formula	space group	case	functional	computed minimum direct energy gap [eV]
ZrSSe	-	sheet	HSE	1.789
Zn2ScAl3O8	R-3m, no. 166	(0001)-plane biaxial strain: +1.6%	HSE	5.327